S1 Se2 Te1 Zn4 (space group Pmm2, orthorhombic) by DFT-LDA => formation energy -0.62 eV/atom
Cu1 Ir1 Mo1 W1 (space group Pmmm, orthorhombic) by SevenNet-l3i5 (machine-learned potential) => bulk modulus 290 GPa
ordered Mn₂In₀.₅Al₀.₅ (space group Cmmm, orthorhombic) by HSE06 hybrid DFT (remark: doubtful: it relaxed to a cell whose proportions differ from the given one's by over 8%) => lowest optical phonon at the zone centre (negative if imaginary) -228.9 cm⁻¹
ZrMoC2 (space group R3m) by SevenNet-0 (machine-learned potential) => volume 11.9 Å³/atom
Al1 Cu2 (space group C2/m, monoclinic) by r2SCAN meta-GGA (remark: without LO-TO splitting) => highest zone-center phonon frequency 339 cm-1
Mg2 Se3 Te1 Zn2 (space group Cm, monoclinic) by optPBE-vdW => calculated smallest direct gap 1.460 eV
In1 O7 Sb1 Y2 (space group Ama2, orthorhombic), lattice fixed to that of Y₂InBiO₇ by r2SCAN meta-GGA (remark: without LO-TO splitting) => highest zone-center phonon frequency 761 cm-1
Ca1 La1 Mg2 (space group Immm, orthorhombic) by HSE06 hybrid DFT => calculated band gap 0.00 eV
C1 Hf4 N2 (space group I4/mmm, tetragonal) by SG4 => calculated band gap 0.00 eV
Cu5InP (space group P4/mmm) by GGA-PBEsol => lowest optical phonon at the zone centre (negative if imaginary) 91.08 cm⁻¹, resistivity from phonons at 300 K (in the basal plane) 8.753 μΩ cm, resistivity from phonons at 300 K (along c) 10.76 μΩ cm, electron-phonon coupling constant λ 0.297, electrons' mean free path at 300 K 13.22 nm
Ca3 Mg1 O4 (space group Cmmm, orthorhombic), uniaxial strain ∥ [001]: +1.6%, transverse dimensions constant by r2SCAN meta-GGA (remark: without LO-TO splitting) => highest zone-center phonon frequency 527 cm-1
C2 Mo3 N2 Ti1 (space group I4/mmm, tetragonal) by HSE06 hybrid DFT => density of states within about 0.2 eV of the Fermi level 0.475 states/eV per atom
NbTaRuC (space group P-6m2) by GGA-PBEsol => phonon-limited resistivity at 300 K 41.2 μΩ cm
Hg1 Mg1 Se3 Zn1 (space group P3m1, trigonal) by PBEsol+D3(BJ) => formation energy -0.62 eV/atom
Sn1 Zn1 (space group P6̄m2, hexagonal) by rMS-RPBEl => volume 21.7 Å³/atom
La1 Li1 Mg1 Pd2 (space group I4̄m2, tetragonal), uniaxial strain ∥ [100]: +1.6%, transverse dimensions constant by r2SCAN meta-GGA => density of states within about 0.2 eV of the Fermi level 0.466 states/eV per atom, energy relative to the unstrained cell 1.549 meV/atom, uniaxial stress, positive in tension 1.494 GPa
ordered CdSe₀.₇₅Te₀.₂₅ (space group R3̄m, rhombohedral) by HSE06 hybrid DFT => calculated band gap 0.00 eV
Al2Ga2TiO8 (space group C2/m) by GGA-PBEsol => static dielectric constant 34.7
Ag1 Rb1 S1 (space group P6̄m2, hexagonal) by MACE-MPA-0 (machine-learned potential) => volume 28.1 Å³/atom
CaSiGeO5 (space group C2/c) by rigid-ion Morse (force field) => transverse speed of sound in a polycrystal 4.237 km/s, elastic Debye temperature 630.8 K
S3 Sn1 Zn1 (space group R3̄, rhombohedral) by SevenNet-0 (machine-learned potential) (remark: doubtful: it relaxed to a cell whose proportions differ from the given one's by over 8%; without LO-TO splitting) => highest zone-center phonon frequency 283 cm-1
NbCo3Al2 (space group P4/mmm) by DFT-LDA => elastic constant C33 341.3 GPa, elastic constant C44 139.7 GPa, Poisson's ratio (Hill average) 0.273, longitudinal speed of sound in a polycrystal 7.037 km/s, transverse speed of sound in a polycrystal 3.930 km/s, elastic Debye temperature 572.1 K
Ti3Ru2Zn (space group P4/mmm) by PET-OMAD-S (machine-learned potential) (remark: without LO-TO splitting) => highest zone-center phonon frequency 327 cm-1
Mo3 S4 Se4 W1 (space group P1, triclinic) by HSE06+D3(BJ) => energy of mixing from MoSSe and WSSe in the Cm structure -1.916 meV/atom